Simulation summary

According to PBE, a neutral In vacancy (V(In)) (3-fold site) in rhombohedral In2NAs in R3m, no. 160 (52 atoms per supercell) has a DOS within ~0.4 eV of EF of 0.191 states/eV per atom.
At the GFN1-xTB (tight binding) level, a substitutional N impurity at the S site (N(S)) (site 1 of 4) in trigonal TaNb3S4Se4 in P3m1, no. 156 (8.33% N doping) shows a DOS within ~0.4 eV of EF of 0.961 states/eV per atom.
At the PBE level, HfOs2 Laves phase shows a DOS within ~0.4 eV of EF of 0.895 states/eV per atom.
According to rev-vdW-DF2, a substitutional Cl impurity at the S site (Cl(S)) (site 3 of 3) in trigonal TaWS3Te in P3m1, no. 156 (8.33% Cl doping) has a DOS within ~0.4 eV of EF of 0.311 states/eV per atom.
At the r²SCAN level, hexagonal TaNb2N3 in P-62m, no. 189 shows a DOS within ~0.4 eV of EF of 0.076 states/eV per atom.
At the PBE level, a substitutional Au dopant (Au(Cu)) in cubic copper in Fm-3m, no. 225 (1 out of 27) shows a DOS within ~0.4 eV of EF of 0.294 states/eV per atom.
At the PBE level, L10 PdPt in P4/mmm, no. 123 (remark: doubtful) shows a DOS within ~0.4 eV of EF of 1.543 states/eV per atom.
At the GFN1-xTB (tight binding) level, BC8 germanium shows a DOS within ~0.4 eV of EF of 0.208 states/eV per atom.
According to PBE, a sheet of Cu4SO3 (remark: doubtful: the average over energy may be far from the value at the Fermi level itself, and can even change the other way) has a DOS within ~0.4 eV of EF of 0.443 states/eV per atom.
At the PBE level, a neutral Si vacancy (V(Si)) (site 1 of 4) in monoclinic ordered Hf0.25Ti0.75Si in Pm, no. 6 (32 atoms per supercell) shows a DOS within ~0.4 eV of EF of 0.514 states/eV per atom.
At the r²SCAN level, a substitutional As impurity at the Si site (As(Si)) (next to 5 Ge and 5 W) in monoclinic WGeSi in Cm, no. 8 (1 out of 12) shows a DOS within ~0.4 eV of EF of 0.176 states/eV per atom.
At the PBE level, a substitutional C impurity at the N site (C(N)) in hexagonal ordered W0.5Mo0.5N in P6_3/mmc, no. 194 (1 out of 16) shows a DOS within ~0.4 eV of EF of 0.400 states/eV per atom.
According to PBE, rhombohedral PdAu in R-3m, no. 166 (biaxial ε∥ = +1% in (0001) ∥ {111}_cubic) (remark: doubtful) has a DOS within ~0.4 eV of EF of 0.623 states/eV per atom.
According to LAK, neutral C in an interstitial position (C(i)) in fcc iridium in Fm-3m, no. 225 (27 atoms per supercell) has a DOS within ~0.4 eV of EF of 0.863 states/eV per atom.
At the PBE+D3 level, a neutral Te vacancy in Sn2S2SeTe in P3m1 (24-atom cell) shows a DOS within ~0.4 eV of EF of 0.309 states/eV per atom.
At the r²SCAN level, a neutral Hf-on-Zr antisite in Hf2ZrCN2 in P3m1 (24-atom cell) shows a DOS within ~0.4 eV of EF of 0.272 states/eV per atom.
At the PBEsol level, Si substituting for N (next to 1 Al and 3 Ga) in Ga4AlN3P2 in R3m (11.1% Si) (remark: doubtful) shows a DOS within ~0.4 eV of EF of 0.128 states/eV per atom.
According to PBE+U, a substitutional Ti impurity at the vanadium site (Ti(V)) in orthorhombic MnVO4 in Cmmm, no. 65 (25% Ti doping) (remark: doubtful) has a DOS within ~0.4 eV of EF of 0.129 states/eV per atom and a DOS spin polarization near EF of 99.95 %.
According to PBEsol, rhombohedral Ca2Si3C in R32, no. 155 has a DOS within ~0.4 eV of EF of 0.304 states/eV per atom.
According to r²SCAN, hcp titanium has a DOS within ~0.4 eV of EF of 1.077 states/eV per atom.
According to rev-vdW-DF2, a neutral Hf vacancy (V(Hf)) in trigonal ordered Hf0.5Ti0.5Se2 in P-3m1, no. 164 (24 atoms per supercell) has a DOS within ~0.4 eV of EF of 0.497 states/eV per atom.
According to LDA, N substituting for O (site 1 of 3) in CuSn5O6 in P4mm (16.7% N) has a DOS within ~0.4 eV of EF of 0.199 states/eV per atom.
According to PBEsol, neutral H in an interstitial position (H(i)) in L10 PtFe in P4/mmm, no. 123 (32 atoms per supercell) (remark: not the ground state) has a DOS within ~0.4 eV of EF of 1.057 states/eV per atom, a total magnetic moment per cell of 0.000 Bohr magnetons and a maximum atom-resolved spin moment of 2.807 Bohr magnetons.
According to PBE, a substitutional Ga impurity at the Sn site (Ga(Sn)) in trigonal PtAuSn2 in P-3m1, no. 164 (1 out of 18) has a DOS within ~0.4 eV of EF of 0.419 states/eV per atom.